Computed values

With r2SCAN+rVV10, we obtain for Sr5Sn2Te2 in Cmce a mean Sr Bader volume of 21.9 Å^3, a mean Sn Bader volume of 50.3 Å^3 and a mean Te Bader volume of 54.0 Å^3.
Calculations on MgHfIrAl in F-43m with r²SCAN yield a pressure derivative of the band gap of 16.8 meV/GPa, a computed volume deformation potential of the band gap aV of -2.65 eV, a computed aV (lowest direct gap) of -2.27 eV and a modulus of hydrostatic compression of 157 GPa.